Calculated properties

According to RPBE//rev-vdW-DF2, CH$_3$OH* → CH$_3$* + OH* on Ir(111) precovered with 9.7 O atoms/nm² (in-plane cell area 1.03 nm²) (remark: not checked against measurements; the layer rearranges into a higher form than its reference, and a lower one may exist; the search may have missed a lower arrangement of the layer) has a ΔE$_{rxn}$ (species adsorbed separately) of 0.81 eV.
According to PBEsol, polar orthorhombic (Pca21) ZrO2 with Gd on 12.5% of the cation sites and F on 6.25% of the anion sites (stress-free, one quasi-random Zr28Gd4O60F4 cell, uniform polarization reversal with oxygen crossing the cation planes, through Pbcm) (remark: not checked against measurements) has a switching barrier E$_b$ of 127.4 meV per formula unit, a total energy change on polarization reversal with the dopant configuration frozen of 4.0 meV per formula unit and a P$_s$ = ΔP/2 along the c axis of 63.2 μC cm⁻².